V$_{4}$Cr$_{3}$Ru [Pmmm]; PBEsol+DMFT; largest long-lived d-shell local moment in the paramagnetic state: 0.159 μ_B; largest unscreened (instantaneous) d-shell local moment: 1.961 μ_B; effective mass enhancement: 1.227
ZrFe$_{4}$Al$_{8}$ [C2/m], neutral Zr$_{Al}$ (14-fold site), 26-atom supercell; PBEsol+DMFT; largest long-lived d-shell local moment in the paramagnetic state: 1.025 μ_B; largest unscreened (instantaneous) d-shell local moment: 1.919 μ_B
V$_{3}$Ru$_{2}$Fe$_{2}$, (0001)-oriented film, about 12 Å thick, orientation given in the ordered crystal's axes, with copper in place of the outermost iron; PBEsol+DMFT; largest long-lived d-shell local moment in the paramagnetic state: 1.109 μ_B; largest unscreened (instantaneous) d-shell local moment: 2.055 μ_B; effective mass enhancement: 1.790
cubic perovskite BaNbO$_{3}$; PBEsol+DMFT; largest long-lived d-shell local moment in the paramagnetic state: 0.193 μ_B; largest unscreened (instantaneous) d-shell local moment: 1.489 μ_B